Computed values

Ga2Sc5Si (I4/mcm, #140) | r2SCAN meta-GGA | mean Bader charge (Sc): 1.35 e | mean Bader charge (Ga): -2.00 e | mean Bader charge (Si): -2.50 e
CuPd3Ti2 (P4mm, #99) | r2SCAN meta-GGA | permittivity at 633 nm (ε1): 12 | permittivity at 633 nm (ε2): 19
Ti4SrBa3O12 (I4mm, #107) | HSE06 hybrid DFT | calculated band gap with spin-orbit coupling: 3.32 eV
V2MnCs2O6Br2 (Cmm2, #35) | r2SCAN+U | mean Bader basin volume (Cs): 37.2 Å³ | mean Bader basin volume (Mn): 12.2 Å³ | mean Bader basin volume (V): 7.9 Å³ | mean Bader basin volume (O): 18.5 Å³ | mean Bader basin volume (Br): 38.3 Å³
Bi2Pb6Po2S7 (R-3m, #166) | r2SCAN+rVV10 | electrons per atom (filled shells, Po 6p): 4.2 | band centre from the valence band top (filled shells, Po 6p): -2.20 eV | electrons per atom (filled shells, S 3p): 4.7 | band centre from the valence band top (filled shells, S 3p): -2.68 eV
Mg3Ag4Zn2In2 (P-3m1) | r2SCAN meta-GGA | reflectance (450 nm): 76 % | reflectance (550 nm): 71 % | reflectance (633 nm): 69 % | reflectance (650 nm): 68 %
MnCoP4O12 (C2/c, #15) | r2SCAN+U | largest spin moment within a sphere: 4.22 μB | best other order less best altermagnet: -2.0 meV per magnetic atom
ordered K0.4Na0.6At (C2/m, #12) | r2SCAN+rVV10 | volume: 40.9 Å³/atom